Simulation summary

[r2SCAN+rVV10] paraelectric NbLiO3 (space group R-3c): volumetric mass density = 4.66 g/cm³, E_compound − E_competing phases = 33 meV per atom, crystal binding energy relative to isolated atoms = 6.19 eV per atom; vs experiment: NbLiO3 (trigonal, R3c): density 4.64 g/cm³ (X-ray density)